Simulation summary

Calculations on ilmenite-type MgSnO3 (R-3) with PBE yield a highest zone-centre vibration of the computed cell of 598.4 cm⁻¹.

With AM05, we obtain for the ZrTa2C3 (001) surface (Immm) (14.5 Å film) (remark: doubtful: it includes the strain energy of another functional's geometry) a surface energy of 4.0 J/m2.

With PBE, we obtain for AlInGa2O6 (R3) a mean electronic relative permittivity of 4.317, a long-wavelength refractive index (mean over directions) of 2.078 and a birefringence (extraordinary less ordinary index) of -0.026.

With PBE, we obtain for MgZnSe2 (P63mc) (under +1.2% of biaxial strain in the (0001) plane (on the ordered crystal's own axes)) a lattice constant a of 4.197 Å and a lattice constant c of 13.45 Å.

With SevenNet-l3i5+D3(BJ) (machine-learned potential), we obtain for Sb6SSe2Te6 (Cm) a shear modulus (Hill average) of 16.25 GPa, a Young's modulus (Hill average) of 43.63 GPa and a Poisson's ratio (Hill average) of 0.342.

With r2SCAN, we obtain for TiNbAl6 (Cmmm) a density of states within about 0.4 eV of the Fermi level of 0.304 states/eV per atom.

With r2SCAN, we obtain for the (110) surface of TiCo2Mn (Fm-3m) (8.0 Å film) (remark: doubtful: it includes the strain energy of another functional's geometry) a surface energy of 2.6 J/m2.

With PBEsol, we obtain for the orthorhombic ZnGeN2 (100) surface (Pna21) (13.6 Å film) an electron affinity of 4.5 eV.

Calculations on a neutral Ge vacancy in MgGeCS (Pmm2) (32-atom cell, from the pure elements) with r2SCAN yield a defect formation energy of 4.7 eV.

With PBE, we obtain for the Na2SeO (110) surface (P4/mmm) (4.1 Å film) a mean distance to the nearest neighbour of 2.424 Å, a distance between the film's outermost nuclei of 2.219 Å and a shortest distance between two atoms of 2.416 Å.

Calculations on a Cl dopant on an O site (site 1 of 6) in Ba3Sr3P4O16 (C2/m) (1 in 16) with PBE yield a net spin moment of the cell of 1 μB and a largest spin moment on one atom of 0.273 μB.

With HSE06@PBE, we obtain for Al4PAs3 (Cm) a calculated band gap of 2.1 eV.

Calculations on the (100) surface of Fe2AlB2 (Cmmm) (4.3 Å film) with r2SCAN (remark: doubtful: it includes the strain energy of another functional's geometry) yield a surface energy of 3.1 J/m2.

Calculations on neutral C in an interstitial position in CoNiSi4 (P4/mmm) (24-atom cell, from the pure elements) with PBE (remark: doubtful: it includes the strain energy of another functional's geometry) yield a defect formation energy of 4.4 eV.

Calculations on the Ge7Si (110) surface (C2/m) (13.0 Å film, hydrogen-capped) with PBEsol yield an electron affinity of 3.9 eV.

With r2SCAN, we obtain for LiRh2As (Fm-3m) a density of states within about 0.2 eV of the Fermi level of 0.512 states/eV per atom and a mean Fermi velocity of 3.044 10⁵ m/s.